When a surface W atom (bonded to 10 W, and to 3 C of the adsorbate; 0.1 Å above the adsorbate-free surface's top heavy atom) beside reacted PhSH (split into C6H5S (on W) and H (on W)) on pristine W(110) (surface concentration Γ = 0.88 nm⁻²) is calculated with RPBE ΔSCF on r2SCAN+rVV10 geometries (remark: its lab check passed, but had no case like this; other products may be lower), the W 4f7/2 binding energy (referenced to the Fermi level, calibrated to one measured line) is 31.27 eV and the W 4f7/2 CLS relative to the substrate component is -0.12 eV.